Simulation summary

| Crystal | System | Method | Remark | Base-10 logarithm of the reactive sticking coefficient, 250 °C |
|---|---|---|---|---|
| bare W(110) | reaction MoO2Cl2 → MoO2Cl* + Cl*, 1.13 nm² cell, gas at 10 Pa | transition-state theory on optB88-vdW//r²SCAN+rVV10 | r2SCAN+rVV10 missed its lab check on sticking probabilities; an upper limit; no saddle was found | 0.0 |